Cl₆Na₃Tl (P3̄1c)
functional: r²SCAN+rVV10
average Bader volume of Na: 9.3 Å^3
average Bader volume of Tl: 17.5 Å^3
average Bader volume of Cl: 34.1 Å^3

mercuric oxide (I4/mmm)
functional: r2SCAN
average Bader volume of Hg: 17.4 Å^3
average Bader volume of O: 11.3 Å^3

In₇IrO₈V (F4̄3m)
functional: r2SCAN
average Bader volume of In: 16.9 Å^3
average Bader volume of Ir: 25.8 Å^3
average Bader volume of V: 8.3 Å^3
average Bader volume of O: 14.0 Å^3

Cs₂F₆KZn (Fm3̄m)
functional: r2SCAN
average Bader volume of Cs: 33.3 Å^3
average Bader volume of K: 17.7 Å^3
average Bader volume of Zn: 7.4 Å^3
average Bader volume of F: 15.1 Å^3

AcRbSe₄Si (P2₁/m)
functional: r²SCAN+rVV10
average Bader volume of Rb: 28.9 Å^3
average Bader volume of Ac: 25.4 Å^3
average Bader volume of Si: 7.9 Å^3
average Bader volume of Se: 38.1 Å^3

BiLa₂Rh₅Zn₂ (P4/mbm)
functional: r2SCAN
average Bader volume of La: 19.6 Å^3
average Bader volume of Rh: 19.3 Å^3
average Bader volume of Zn: 11.8 Å^3
average Bader volume of Bi: 22.7 Å^3

Cu₁₄GeZn (Amm2)
functional: r2SCAN
average Bader volume of Cu: 11.6 Å^3
average Bader volume of Zn: 11.4 Å^3
average Bader volume of Ge: 14.5 Å^3

Zr4Ta2Ge3C3 (C2/c)
functional: r2SCAN
average Bader volume of Zr: 13.3 Å^3
average Bader volume of Ta: 13.8 Å^3
average Bader volume of Ge: 22.3 Å^3
average Bader volume of C: 13.2 Å^3

GeSn₃Zr₅ (P6₃/mcm)
functional: r2SCAN
average Bader volume of Zr: 16.7 Å^3
average Bader volume of Sn: 29.3 Å^3
average Bader volume of Ge: 21.9 Å^3

Mo₄NbV₅ (P4/mmm)
functional: r2SCAN
average Bader volume of Nb: 17.6 Å^3
average Bader volume of V: 11.2 Å^3
average Bader volume of Mo: 18.0 Å^3

C₈H₁₂O₅ (P1̄)
functional: r²SCAN+rVV10
average Bader volume of C: 8.0 Å^3
average Bader volume of H: 5.9 Å^3
average Bader volume of O: 14.5 Å^3

CaNp₃O₁₂Rb₄ (Im3̄m)
functional: r²SCAN+U
average Bader volume of Rb: 22.4 Å^3
average Bader volume of Ca: 12.3 Å^3
average Bader volume of Np: 13.9 Å^3
average Bader volume of O: 14.7 Å^3

Au7P10I (P-62m)
functional: r2SCAN
average Bader volume of Au: 25.1 Å^3
average Bader volume of P: 16.6 Å^3
average Bader volume of I: 36.9 Å^3

Cu2HgSiSe4 (Pmn21)
functional: r2SCAN
average Bader volume of Cu: 15.3 Å^3
average Bader volume of Hg: 25.7 Å^3
average Bader volume of Si: 9.4 Å^3
average Bader volume of Se: 28.7 Å^3

HgRb₂Se₄Zn₂ (C2/m)
functional: r²SCAN+rVV10
average Bader volume of Rb: 27.9 Å^3
average Bader volume of Hg: 23.3 Å^3
average Bader volume of Zn: 14.3 Å^3
average Bader volume of Se: 34.3 Å^3

TiFe6Al (P4/mmm)
functional: r2SCAN
average Bader volume of Ti: 9.7 Å^3
average Bader volume of Fe: 13.7 Å^3
average Bader volume of Al: 7.2 Å^3

TiNiSi-type GeMnNi
functional: r2SCAN
average Bader volume of Mn: 11.4 Å^3
average Bader volume of Ni: 12.4 Å^3
average Bader volume of Ge: 15.7 Å^3

C₁₄H₁₆AlNS₂ (P1̄)
functional: r²SCAN+rVV10
average Bader volume of N: 14.4 Å^3
average Bader volume of H: 6.8 Å^3
average Bader volume of Al: 4.8 Å^3
average Bader volume of C: 11.7 Å^3
average Bader volume of S: 26.1 Å^3

GaMo₅Nb₆ (Immm)
functional: r2SCAN
average Bader volume of Nb: 15.2 Å^3
average Bader volume of Mo: 18.4 Å^3
average Bader volume of Ga: 16.9 Å^3

C₁₃H₁₃FO₄ (P2₁)
functional: r²SCAN+rVV10
average Bader volume of C: 8.7 Å^3
average Bader volume of H: 6.2 Å^3
average Bader volume of O: 13.5 Å^3
average Bader volume of F: 15.8 Å^3

Li3Ca2TaSe6 (C2/m)
functional: r2SCAN
average Bader volume of Li: 4.1 Å^3
average Bader volume of Ca: 13.4 Å^3
average Bader volume of Ta: 13.5 Å^3
average Bader volume of Se: 36.1 Å^3

RhPd3As2 (Ibam)
functional: r2SCAN
average Bader volume of Rh: 14.5 Å^3
average Bader volume of Pd: 16.6 Å^3
average Bader volume of As: 15.3 Å^3

CuNi₅ (P6̄m2)
functional: r2SCAN
average Bader volume of Ni: 10.7 Å^3
average Bader volume of Cu: 10.8 Å^3

Ca₃Mg₃Zn (P2₁/m)
functional: r2SCAN
average Bader volume of Ca: 18.6 Å^3
average Bader volume of Mg: 31.2 Å^3
average Bader volume of Zn: 52.6 Å^3

CuPZn (C2)
functional: r2SCAN
average Bader volume of Cu: 13.2 Å^3
average Bader volume of Zn: 13.2 Å^3
average Bader volume of P: 20.2 Å^3

CuRh₂Y₅ (I4/mcm)
functional: r2SCAN
average Bader volume of Y: 19.1 Å^3
average Bader volume of Rh: 31.2 Å^3
average Bader volume of Cu: 35.1 Å^3

BiLa₄S₂Sb (P2/m)
functional: r²SCAN+rVV10
average Bader volume of La: 23.9 Å^3
average Bader volume of Bi: 43.2 Å^3
average Bader volume of Sb: 42.2 Å^3
average Bader volume of S: 30.3 Å^3

C₃₂H₃₄N₄O₆ (P1̄)
functional: r²SCAN+rVV10
average Bader volume of C: 9.5 Å^3
average Bader volume of H: 5.9 Å^3
average Bader volume of O: 16.6 Å^3
average Bader volume of N: 15.5 Å^3

CeFeO3 (Pnma)
functional: r²SCAN+U
average Bader volume of Ce: 16.9 Å^3
average Bader volume of Fe: 7.3 Å^3
average Bader volume of O: 12.1 Å^3

Al₃ZnZr₃ (C2/m)
functional: r2SCAN
average Bader volume of Zr: 17.5 Å^3
average Bader volume of Zn: 21.7 Å^3
average Bader volume of Al: 19.2 Å^3

Ca2CuSn3 (Pmm2)
functional: r2SCAN
average Bader volume of Ca: 16.0 Å^3
average Bader volume of Cu: 22.6 Å^3
average Bader volume of Sn: 36.0 Å^3

CaLa₄N₄ (I4/m)
functional: r2SCAN
average Bader volume of Ca: 15.2 Å^3
average Bader volume of La: 22.8 Å^3
average Bader volume of N: 17.8 Å^3